Simulation summary

At the r2SCAN-D4//ωB97X-D3(BJ) level, the reactant complex of the gas-phase abstraction Pt(MeCp)(CH3)3 + O → Pt(MeCp)(CH2)(CH3)2 + OH (multiplicity = 3) (remark: not checked against measurements) shows a H(298 K) − ΣH(free reactants, 298 K) of -105.7 kJ mol⁻¹.
At the r2SCAN-D4//ωB97X-D3(BJ) level, the reactant complex of the gas-phase protolysis W((CH3)3CN)2(N(CH3)2)2 + HCOOH → W((CH3)3CN)2(N(CH3)2)(HCOO) + HN(CH3)2 (singlet spin state) (remark: not checked against measurements) shows a H(298 K) − ΣH(free reactants, 298 K) of -42.8 kJ mol⁻¹.
At the PW6B95-D3(BJ)//ωB97X-D3(BJ) level, the reactant complex of the gas-phase abstraction W((CH3)3CN)2(N(CH3)2)2 + H → W(CH3C(CH2)(CH3)N)((CH3)3CN)(N(CH3)2)2 + H2 (S = 1/2) (remark: not checked against measurements) shows a H(298 K) − ΣH(free reactants, 298 K) of -45.3 kJ mol⁻¹.
According to ωB97M-V//ωB97X-D3(BJ), the reactant complex of the gas-phase reaction Ru(C2H5)Cp(CO)2 + HOSiH2OSiH2OH → Ru(OSiH2OSiH2OH)Cp(CO)2 + C2H6 (singlet; path: proton relay through the neighboring OH; second reactant: a molecular model of a pair of neighbouring silanols; surface modeled: silica) (remark: not checked against measurements) has a H(298 K) − ΣH(free reactants, 298 K) of -27.0 kJ mol⁻¹.
According to ωB97M-V//ωB97X-D3(BJ), the reactant complex of the gas-phase abstraction Sc(Me-amd)Cp2 + H → Sc(CH3NC(CH3)NCH2)Cp2 + H2 (doublet; Me-amd: N,N'-dimethylacetamidinate) (remark: not checked against measurements) has a H(298 K) − ΣH(free reactants, 298 K) of 0.8 kJ mol⁻¹.
At the PW6B95-D3(BJ)//ωB97X-D3(BJ) level, the post-reaction complex of the abstraction HfF4 + SiCl3 → HfF3 + SiCl3F in the gas phase (S = 1/2) (remark: not checked against measurements; strong spin-orbit coupling is left out) shows a H(298 K) − ΣH(free reactants, 298 K) of -34.4 kJ mol⁻¹.
At the r2SCAN-D4//ωB97X-D3(BJ) level, an intermediate of the gas-phase ligand exchange Al(CH3)2Cl + Al(N(CH3)2)3 → Al(N(CH3)2)(CH3)2 + Al(N(CH3)2)2Cl (singlet spin state, old bonds retained alongside the new) (remark: not checked against measurements) shows a H(298 K) − ΣH(free reactants, 298 K) of -176.6 kJ mol⁻¹.
At the PW6B95-D3(BJ)//ωB97X-D3(BJ) level, the complex of Ta(CH3)3Br2 with Al(CH3)2Br formed when Ta(CH3)2Br3 and Al(CH3)3 exchange ligands in the gas phase (singlet spin state) (remark: not checked against measurements) shows a H(298 K) − ΣH(free reactants, 298 K) of -73.6 kJ mol⁻¹.
According to ωB97M-V//ωB97X-D3(BJ), an intermediate in the gas-phase formation of Ni(C2H5)Cl and Al(C2H5)2Cl from NiCl2 and Al(C2H5)3 via ligand exchange (2S + 1 = 3, old and new bonds coexisting) (remark: not checked against measurements) has a H(298 K) − ΣH(free reactants, 298 K) of -156.4 kJ mol⁻¹.
According to ωB97M-V//ωB97X-D3(BJ), the prereaction complex for gas-phase formation of WO(PH2)Cl3 and HCl from WOCl4 and PH3 by protonolysis (singlet spin state) (remark: not checked against measurements) has a H(298 K) − ΣH(free reactants, 298 K) of -40.3 kJ mol⁻¹.
At the ωB97M-V//ωB97X-D3(BJ) level, an intermediate of the gas-phase reaction CoCp(CO)2 + Si(OH)(OSiH3)3 → Co(OH)(CO)2 + Si(OSiH3)3(cyclo[CHCHCHCHCH]) (singlet, with both the old and the new bonds, off the path; second reactant: a molecular model of a lone silanol; surface modeled: silica) (remark: not checked against measurements) shows a H(298 K) − ΣH(free reactants, 298 K) of 179.3 kJ mol⁻¹.
At the PW6B95-D3(BJ)//ωB97X-D3(BJ) level, the reactant complex (RC) for the ligand-exchange reaction MoBr4 + SiCl4 → MoBr3Cl + SiBrCl3 in the gas phase (multiplicity = 3) (remark: not checked against measurements) shows a H(298 K) − ΣH(free reactants, 298 K) of -15.5 kJ mol⁻¹.
At the r2SCAN-D4//ωB97X-D3(BJ) level, an intermediate in the gas-phase formation of Ta(CH3O)4Cl and SiH2ClOCH3 from Ta(CH3O)5 and SiH2Cl2 via ligand exchange (singlet spin state, old bonds retained alongside the new) (remark: not checked against measurements) shows a H(298 K) − ΣH(free reactants, 298 K) of -38.5 kJ mol⁻¹.
According to ωB97M-V//ωB97X-D3(BJ), the product complex of the gas-phase protolysis Pt(NH2)2F4 + NH3 → Pt(NH2)3F3 + HF (singlet) (remark: not checked against measurements; spin-contaminated; a species has a lower, rearranged form) has a H(298 K) − ΣH(free reactants, 298 K) of -82.2 kJ mol⁻¹.
At the r2SCAN-D4//ωB97X-D3(BJ) level, the product complex of the gas-phase abstraction Pt(acac)2 + O → Pt(CH3C(O)CHC(CH2)O)(acac) + OH (triplet; acac: acetylacetonate) (remark: not checked against measurements) shows a H(298 K) − ΣH(free reactants, 298 K) of -172.0 kJ mol⁻¹.
At the r2SCAN-D4//ωB97X-D3(BJ) level, the reactant complex of the gas-phase addition Ta((CH3)3CN)(N(CH3)2)3 + HCl → Ta((CH3)3CNH)(N(CH3)2)3Cl (singlet) (remark: not checked against measurements) shows a H(298 K) − ΣH(free reactants, 298 K) of -51.9 kJ mol⁻¹.
According to r2SCAN-D4//ωB97X-D3(BJ), the reactant complex of the gas-phase reaction Mo(MeCp)(CO)2(NO) + Si(NH2)4 → Mo(NHSi(NH2)3)(CO)2(NO) + MeCpH (singlet; second reactant: a molecular model of an amino group; surface modeled: silicon nitride; MeCpH: 1-methylcyclopentadiene) (remark: not checked against measurements) has a H(298 K) − ΣH(free reactants, 298 K) of -22.1 kJ mol⁻¹.